DFT (PBEsol) predicts that monoclinic ZrTaNb5N7 (space group Cm, No. 8) has a density of states within about 0.4 eV of the Fermi energy of 0.368 states/eV per atom.
vdW-DF-cx predicts that MnFe2 (space group C2/m) (-0.75% uniaxial strain along [100]) (remark: doubtful) has a density of states within about 0.4 eV of the Fermi energy of 1.237 states/eV per atom and a maximum site-projected spin moment of 1.355 μ_B.
PBE+rVV10L predicts that cubic YFeNi4C8 (space group F-43m, No. 216) (on the lattice of YFeNi4O8) has a density of states within about 0.4 eV of the Fermi energy of 0.461 states/eV per atom.
DFT (PBE) predicts that orthorhombic NbW3S8 (space group Pmm2, No. 25) has a density of states within about 0.4 eV of the Fermi energy of 0.227 states/eV per atom.
DFT (PBEsol) predicts that monoclinic WTi3O8 (space group P2/m, No. 10) (at 2.5 GPa) has a density of states within about 0.4 eV of the Fermi energy of 0.393 states/eV per atom.
DFT (PBE) gives monoclinic TiNbN2 (space group P2/m, No. 10) a density of states within about 0.4 eV of the Fermi energy of 0.444 states/eV per atom.
RPBE predicts that Zr3Mo2Si3 (space group P63/mcm) has a density of states within about 0.4 eV of the Fermi energy of 0.583 states/eV per atom.
DFT (PBEsol) gives Hf3Nb2Cr3N8 (space group Pm) (+3% biaxial strain in the (100) plane) a density of states within about 0.4 eV of the Fermi energy of 0.377 states/eV per atom, an electron spin polarization in an energy window around E_F of -1.04 %, a maximum site-projected spin moment of 2.005 μ_B, a total energy per atom referenced to zero strain of 29.56 meV per atom and an average in-plane stress (tensile positive) of 14.58 GPa.
vdW-DF-C09 predicts that orthorhombic ZrPbTe4 (space group Cmc2_1, No. 36) has a density of states within about 0.4 eV of the Fermi energy of 0.194 states/eV per atom.
r2SCAN meta-GGA gives trigonal W3TiS5Se3 (space group P3m1, No. 156) a density of states within about 0.4 eV of the Fermi energy of 0.165 states/eV per atom.
SCAN gives orthorhombic Nb3WO8 (space group Immm, No. 71) (-1.5% uniaxial strain along [010]) a density of states within about 0.4 eV of the Fermi energy of 0.412 states/eV per atom, a total energy per atom referenced to zero strain of 4.989 meV per atom and a uniaxial normal stress (compression negative) of -8.337 GPa.
DFT (PBEsol) gives cubic CuIn2O4 (space group Fd-3m, No. 227) a density of states within about 0.4 eV of the Fermi energy of 0.530 states/eV per atom, an electron spin polarization in an energy window around E_F of -67.65 % and a maximum site-projected spin moment of 0.601 μ_B.
DFT (PBE) gives tetragonal ZrMnCu2 (space group P4mm, No. 99) (on the lattice of ZrTiCu2) a density of states within about 0.4 eV of the Fermi energy of 0.954 states/eV per atom, an electron spin polarization in an energy window around E_F of -23.04 % and a maximum site-projected spin moment of 3.599 μ_B.
r2SCAN meta-GGA predicts that orthorhombic Ti3Rh5 (space group Pbam, No. 55) (+2.25% shear strain between [100] and [001]) has a density of states within about 0.4 eV of the Fermi energy of 0.484 states/eV per atom, a total energy per atom referenced to zero strain of 2.333 meV per atom and a shear component of the stress tensor of 2.302 GPa.
DFT (PBE) predicts that monoclinic Os3NiSb3As5 (space group Pm, No. 6) (-2% biaxial strain in the (001) plane) (remark: doubtful) has a density of states within about 0.4 eV of the Fermi energy of 0.264 states/eV per atom.
DFT (PBE) predicts that CoNi3Si2 (space group P21/m) (+3.6% biaxial strain in the (001) plane) has a density of states within about 0.4 eV of the Fermi energy of 0.552 states/eV per atom.
rev-vdW-DF2 predicts that trigonal ordered PtS0.75Se1.25 (space group P3m1, No. 156) (+1.5% shear strain between [0001] and [1-100]) has a density of states within about 0.4 eV of the Fermi energy of 0.219 states/eV per atom, a total energy per atom referenced to zero strain of 0.468 meV per atom and a shear component of the stress tensor of 0.503 GPa.
DFT (PBE) gives tetragonal RuNiAl2 (space group P4mm, No. 99) (+1.5% uniaxial strain along [001], other dimensions held) a density of states within about 0.4 eV of the Fermi energy of 0.481 states/eV per atom, a total energy per atom referenced to zero strain of 2.595 meV per atom and a uniaxial normal stress (compression negative) of 4.397 GPa.
rev-vdW-DF2 predicts that orthorhombic MnSnO2Br2 (space group Pmm2, No. 25) has a density of states within about 0.4 eV of the Fermi energy of 0.234 states/eV per atom and a maximum site-projected spin moment of 4.276 μ_B.
DFT-LDA predicts that trigonal WHf3Se2Te6 (space group P3m1, No. 156) (on the lattice of WMo3Se2Te6) has a density of states within about 0.4 eV of the Fermi energy of 0.658 states/eV per atom.
r2SCAN meta-GGA gives monoclinic V2TaTiC4 (space group P2/c, No. 13) (+0.75% biaxial strain in the (100) plane) a density of states within about 0.4 eV of the Fermi energy of 0.417 states/eV per atom, a total energy per atom referenced to zero strain of 2.181 meV per atom and an average in-plane stress (tensile positive) of 4.739 GPa.
DFT (PBE) predicts that orthorhombic ordered WGe0.2Si1.8 (space group Imm2, No. 44) has a density of states within about 0.4 eV of the Fermi energy of 0.142 states/eV per atom.
rev-vdW-DF2 predicts that hexagonal Hf5GaSn3 (space group P6_3/mcm, No. 193) has a density of states within about 0.4 eV of the Fermi energy of 0.545 states/eV per atom.
DFT (PBEsol) predicts that trigonal Ti3Mo3C2N4 (space group P-3m1, No. 164) (+1.2% shear strain between [11-20] and [1-100]) has a density of states within about 0.4 eV of the Fermi energy of 0.457 states/eV per atom, a total energy per atom referenced to zero strain of 0.762 meV per atom and a shear component of the stress tensor of 1.987 GPa.